Formula	Space group	Case	Method	Result
Ag$_4$Rh	I4/m	+2.4% uniaxial strain along [001], other dimensions held	HSE06	density of states within about 0.2 eV of the Fermi level 0.308 states/eV per atom; energy relative to the unstrained cell 4.158 meV/atom; uniaxial stress, positive in tension 3.128 GPa
monoclinic gallium sesquiselenide	-	+0.8% biaxial strain in the (001) plane	r2SCAN	longest distance from Ga to its first shell of neighbours 2.477 Å; strain normal to the (001) plane -0.242 %